Task: estimate the rev-vdW-DF2 result for SSeSn$_2$ (Pmn2$_1$, No. 31) (uniaxial strain ε = +0.5% along [001]).
Answer: directional harmonic mean hole mass ⟨1/m$_h$*⟩⁻¹ 0.250 mₑ, total energy per atom referenced to zero strain 0.041 meV/atom and uniaxial tensile stress (negative in compression) 0.105 GPa

Q: What does r2SCAN give for a sheet of PtS$_2$ (+1% in-plane biaxial strain) (remark: doubtful)?
A: The directional harmonic mean hole mass ⟨1/m$_h$*⟩⁻¹ is 0.763 mₑ.

Task: estimate the PBEsol result for Ba2SrTi3O9 (Amm2) (+1.6% biaxial strain in the (001) plane, other dimensions held).
Answer: directional harmonic mean hole mass ⟨1/m$_h$*⟩⁻¹ 1.236 mₑ, total energy per atom referenced to zero strain 6.918 meV/atom and mean in-plane stress σ$_∥$ (positive = tensile) 5.753 GPa

Task: estimate the PBE result for cubic O$_3$SrZr (Pm$\bar{3}$m, No. 221) (pressure: 7.5 GPa) (remark: doubtful).
Answer: directional harmonic mean hole mass ⟨1/m$_h$*⟩⁻¹ 1.241 mₑ

Q: What does PBEsol give for InGaAlN3 (Imm2)?
A: The directional harmonic mean hole mass ⟨1/m$_h$*⟩⁻¹ is 0.368 mₑ, the arithmetic mean of the Voigt and Reuss shear moduli is 85.19 GPa, the E$_{VRH}$ is 219.4 GPa, the Poisson's ratio from the Hill-averaged bulk and shear moduli is 0.288 and the Vickers hardness predicted by an empirical model is 12.86 GPa.

Task: estimate the PBEsol result for GeLi$_4$O$_6$Si (Cm, No. 8) (uniaxial strain ε = +2.4% along [001]).
Answer: directional harmonic mean hole mass ⟨1/m$_h$*⟩⁻¹ 2.930 mₑ, total energy per atom referenced to zero strain 1.831 meV/atom and uniaxial tensile stress (negative in compression) 2.744 GPa

Task: estimate the PBE result for CaSrHf2O6 (P4/mmm) (remark: doubtful).
Answer: directional harmonic mean hole mass ⟨1/m$_h$*⟩⁻¹ 1.227 mₑ

Q: What does PBE give for CdMg$_3$O$_4$ (Pm$\bar{3}$m, No. 221) (+2% (001) biaxial strain)?
A: The directional harmonic mean hole mass ⟨1/m$_h$*⟩⁻¹ is 0.619 mₑ, the total energy per atom referenced to zero strain is 5.919 meV/atom and the mean in-plane stress σ$_∥$ (positive = tensile) is 4.273 GPa.